{"compound": "TaWSSe3", "space_group": "P3m1, #156", "system": "neutral Vac_W, 24-atom simulation cell, with respect to the elemental phases", "method": "PBE+D3(BJ)", "defect formation energy [eV]": 5.15}
{"compound": "SnO2", "space_group": "P3121, #152", "system": "(0001)-oriented surface, 10.4 Å thick", "method": "HSE06@PBE", "calculated band gap [eV]": 3.39, "measured": "bulk SnO2 (phase not stated): band gap 3.5 eV (before swift heavy ion irradiation)"}
{"compound": "CdCuAl4O8", "space_group": "F-43m, #216", "method": "MACE-MPA-0 (machine-learned potential)", "energy of formation [eV/atom]": -2.49}
{"compound": "TlAlPAs", "space_group": "P3m1, #156", "system": "(11-20)-oriented surface, 8.2 Å thick", "method": "DFT (PBEsol)", "electron affinity [eV]": 4.21}